{"formula": "Ca2ZnAl3", "sg": "R-3m", "xc": "PBEsol", "bulk resistivity at room temperature [uOhm cm]": 12.8}
{"formula": "TiZrCu", "sg": "I4mm", "xc": "PBEsol", "bulk resistivity at room temperature [uOhm cm]": 26.9}
{"formula": "orthorhombic AuNb", "sg": "Cmme, orthorhombic", "xc": "r2SCAN", "bulk resistivity at room temperature [uOhm cm]": 15.5}
{"formula": "orthorhombic AlCuTi2", "sg": "Pmmm, orthorhombic", "xc": "PBEsol", "bulk resistivity at room temperature [uOhm cm]": 24.6}